DFT results

With r2SCAN, we obtain for Mn on the Al site at the coincidence interface between NiAl(110) and Ta-terminated TaN(0001) in the WC structure (A = 1.51 nm² per solute, coincidence lattice of 13:20 surface meshes, azimuthal rotation 16.1°, TaN strained by 1.5% and -0.6%) (remark: not checked against measurements; an idealized interface, with no sites tried inside the TaN; the host has moments that may be an artifact; the conductor would break within itself first) a segregation energy at the TaN fracture surface relative to substitutional solute in bulk NiAl (negative if favourable) of 1.62 eV.